DFT results

r²SCAN+rVV10 gives triclinic Sr2B2S5 (P1) an elastic stiffness constant C44 of 12.3 GPa, an elastic stiffness constant C55 of 17.7 GPa, an elastic stiffness constant C66 of 14.7 GPa, an elastic stiffness constant C14 of 0.5 GPa, an elastic stiffness constant C15 of -8.8 GPa and an elastic stiffness constant C16 of -6.4 GPa. r²SCAN+U gives YMnO4 (I41/amd) a main component Vzz of the EFG tensor at Y of 0.45 ×10²¹ V/m², an yttrium electric field gradient (EFG) asymmetry parameter of 0.00, a main component Vzz of the EFG tensor at Mn of -4.20 ×10²¹ V/m², a manganese electric field gradient (EFG) asymmetry parameter of 0.00, a magnitude of CQ(Mn) of 33.5 MHz and a max. NQR freq. (Mn) of 10.1 MHz. DFT (r2SCAN) gives rhombohedral YMg3Ni8 (R3m) a CIELAB lightness L* of 82, an a* value of -2, a b* of 10 and a CIELAB chroma C* of 10. DFT (r2SCAN) predicts that Sc3TiGa12 (P4/mmm) has an ε′(633 nm) of -3.1 and an ε2 at 633 nm of 36. DFT (r2SCAN) gives rhombohedral La4Zn2Ga (R-3m) an interband contribution to ε2 at 3 eV of 9.3 and an interband contribution to ε2 at 5 eV of 4.9. DFT (r2SCAN) gives cubic Ti6ZnIn (Pm-3) a number of electrons in occupied 5p states per In atom of 2.9 and a DOS-weighted average of E − EF over occupied In 5p states of -2.58 eV. DFT (r2SCAN) gives tetragonal CoNiP (P4/nmm) an average interband ε₂ between 800 and 2500 nm of 33. DFT (r2SCAN) predicts that monoclinic Bi2(SeO4)(TeO3)2 (C2/c) has an elastic stiffness constant C11 of 66.0 GPa, an elastic stiffness constant C12 of 22.4 GPa, an elastic stiffness constant C13 of 30.1 GPa, an elastic stiffness constant C22 of 46.4 GPa, an elastic stiffness constant C23 of 13.5 GPa and an elastic stiffness constant C33 of 101 GPa. hybrid DFT (HSE06) predicts that monoclinic Na3CrRh2Se6 (C2/m) has a calculated VBM–CBM gap of 1.71 eV. r²SCAN+rVV10 predicts that orthorhombic PbIn2Cl4 (Pbam) has a ΔHf of -1.15 eV/atom. DFT (r2SCAN) predicts that Y2Au4ZnGa3 (P-4m2) has a hyperbolic spectral bandwidth Δ(ħω) of 0.00 eV and an average interband ε₂ between 800 and 2500 nm of 33. r²SCAN+U+rVV10 predicts that CrUI6 (C2/m) has a valence band effective density of states Nv at room temperature of 5.1e+19 cm⁻³, a separation of the two highest valence bands in the VBM spin channel of 0.35 eV and an energy distance to the opposite-spin VBM of 0.99 eV. DFT (r2SCAN) predicts that tetragonal Y2Pd3GaAl4 (P-4m2) has a K0 of 109 GPa. r²SCAN+rVV10 shifted to the HSE06 gap gives tetragonal Ba5PtSe4 (I4/mmm) a calculated blueshift of the absorption onset from the bandgap of 0.00 eV, a direct absorption onset at α = 10 μm⁻¹ of 2.77 eV, a direct absorption coefficient at 589 nm of 6.5 per μm and a η_max of an ideal 0.5 μm thick solar cell (direct transitions only) of 25.3 %. r²SCAN+U gives tetragonal MnGe2O6 (P4_2/mnm) an elastic stiffness constant C11 of 328 GPa, an elastic stiffness constant C12 of 208 GPa, an elastic stiffness constant C13 of 164 GPa, an elastic stiffness constant C33 of 565 GPa, an elastic stiffness constant C44 of 162 GPa and an elastic stiffness constant C66 of 252 GPa. DFT (r2SCAN) gives Co5Sn7 (I4mm) a ΔHf of 0.08 eV/atom. DFT (r2SCAN) gives Hf4NbIr3 (I4/mmm) a ħω_p (intraband, unscreened) of 3.23 eV, a minimum unscreened ħω_p over polarizations of 2.65 eV, a lowest plasmon frequency of 15.56 eV, a solar absorptance of an opaque sample of 40 %, a visible light transmittance of a 10 nm film of 16 % and a hyperbolic spectral bandwidth Δ(ħω) of 0.00 eV. DFT (r2SCAN) gives monoclinic Sc3SiSe (P2_1/m) a μ0M of 0.057 T and a Fermi-level spin polarization of -32 %. DFT (r2SCAN) predicts that orthorhombic Ti2O (Pnnm) has a first-neighbor distance r(Ti–O) of 2.10 angstrom. DFT (r2SCAN) predicts that orthorhombic Ca3Zn4Si4 (Immm) has a g(EF) of 0.14 per eV per atom. DFT (r2SCAN) gives tetragonal TiPdZn (I4mm) an interband contribution to ε2 at 0.5 eV of 26, an interband contribution to ε2 at 0.75 eV of 20, an interband contribution to ε2 at 1 eV of 27, an interband contribution to ε2 at 1.25 eV of 30, an interband contribution to ε2 at 1.5 eV of 34 and an interband contribution to ε2 at 2 eV of 19. DFT (r2SCAN) gives SrAg3Ge (I4mm) a g(EF) of 0.41 per eV per atom. DFT (r2SCAN) predicts that tetragonal FeCo2Ni (P4/mmm) has a μ_Fe of 2.98 μB, a μ_Co of 1.91 μB and a μ_Ni of 0.71 μB. r²SCAN+rVV10 gives triclinic BaAs2Te2Se6 (P-1) a pressure coefficient of the band gap dE_g/dP of -118 meV/GPa, a calculated band-gap deformation potential dE_g/d ln V of 2.51 eV, a calculated volume deformation potential of the minimum direct band gap of 1.49 eV and a bulk modulus −V(∂P/∂V) of 21.3 GPa.